Simulation summary

With rev-vdW-DF2, we obtain for MoCl5 adsorbed on Si-terminated tetragonal MoSi2(112) precovered with 6.5 CH3 per nm² (1.24 nm² cell) (remark: the layer has a lower arrangement that the search missed; may include a further rebuilding of the surface; a rough estimate, and no saddle; the path's top lies elsewhere) an adlayer penetration energy, referenced to the gas-phase molecule of 0.27 eV.
With r²SCAN+rVV10//rev-vdW-DF2, we obtain for H$_{2}$ adsorbed on the Ir(111) surface precovered with 7.8 × 10^14 Cl atoms/cm² (1.03 nm² surface supercell) (remark: the search may have missed a lower arrangement of the layer; a rough estimate, and no saddle) an adlayer penetration energy, referenced to the gas-phase molecule of 0.21 eV.
Calculations on SiH$_{3}$N(CH$_{3}$)$_{2}$ adsorbed at 3.8 N(CH$_{3}$)$_{2}$ nm⁻² precoverage on the Ni-terminated δ-Ni$_{2}$Si(100) surface (axes b<a<c) (1.05 nm² surface supercell) with optB88-vdW//rev-vdW-DF2 (remark: a rough estimate, and no saddle; the path's top lies elsewhere) yield an adlayer penetration energy, referenced to the gas-phase molecule of 0.34 eV.
Calculations on SiH$_{3}$CH$_{3}$* on acac-precovered NiSi(111) (mixed Ni–Si termination, 1.9 acac ligands/nm²) (1.54 nm² cell, acac: acetylacetonate) with RPBE//rev-vdW-DF2 (remark: a rough estimate, and no saddle; the path's top lies elsewhere) yield an adlayer penetration energy, referenced to the gas-phase molecule of 1.49 eV.